{"formula": "tetragonal LaTaO₄", "sg": "I4₁/a", "xc": "MACE-MPA-0+D3(BJ) (machine-learned potential)", "formation enthalpy [eV atom⁻¹]": -3.46}
{"formula": "rhombohedral Bi₆O₈S", "sg": "R-3", "xc": "GGA-PBEsol", "formation enthalpy [eV atom⁻¹]": -1.14}
{"formula": "monoclinic Ga₂SeTe₂", "sg": "Cc", "xc": "HSE06", "formation enthalpy [eV atom⁻¹]": -0.51}
{"formula": "triclinic Nb₂AgF₁₂", "sg": "P-1", "case": "isolated sheet, 1 layer", "xc": "vdW-DF2", "remark": "doubtful: it includes the strain energy of another functional's geometry", "formation enthalpy [eV atom⁻¹]": -2.89}
{"formula": "rhombohedral SrPd₂In", "sg": "R-3m", "xc": "SevenNet-0 (machine-learned potential)", "formation enthalpy [eV atom⁻¹]": -0.66}
{"formula": "Co4Ru2NiPdCu6", "sg": "Amm2", "xc": "r2SCAN+rVV10", "remark": "doubtful: it includes the strain energy of another functional's geometry", "formation enthalpy [eV atom⁻¹]": 0.15}
{"formula": "monoclinic Y₈Bi₂Te₃S₃", "sg": "C2/m", "xc": "WC", "remark": "doubtful: it includes the strain energy of another functional's geometry", "formation enthalpy [eV atom⁻¹]": -1.50}
{"formula": "tetragonal Ti₄IrAu", "sg": "P4/mmm", "xc": "GGA-PBEsol", "formation enthalpy [eV atom⁻¹]": -0.54}
{"formula": "monoclinic Bi₂SO₆", "sg": "C2/c", "xc": "MACE-MPA-0 (machine-learned potential)", "formation enthalpy [eV atom⁻¹]": -1.57}
{"formula": "Rh3Ga2Al2", "sg": "R-3m", "xc": "HSE06", "remark": "doubtful: it includes the strain energy of another functional's geometry", "formation enthalpy [eV atom⁻¹]": -0.98}
{"formula": "orthorhombic Ta₃NbN₄", "sg": "Imm2", "xc": "GGA-PBEsol", "formation enthalpy [eV atom⁻¹]": -1.37}
{"formula": "V2O3", "sg": "C2/m", "xc": "r²SCAN", "formation enthalpy [eV atom⁻¹]": -2.47, "expt.": "V2O3 (R-3c): formation enthalpy = -1238 kJ/mol (298 K)"}
{"formula": "Cs2Zn2STe2", "sg": "C2/m", "xc": "OFR2", "remark": "doubtful: it includes the strain energy of another functional's geometry", "formation enthalpy [eV atom⁻¹]": -0.91}
{"formula": "Ca2ZnCdAsP", "sg": "Pm", "xc": "r²SCAN", "formation enthalpy [eV atom⁻¹]": -0.85}
{"formula": "La3Li3Sb4", "sg": "I-43d", "xc": "GGA-PBEsol", "formation enthalpy [eV atom⁻¹]": -0.91}
{"formula": "orthorhombic Fe₃NiGa₁₂", "sg": "Amm2", "xc": "GGA-PBEsol", "formation enthalpy [eV atom⁻¹]": -0.27}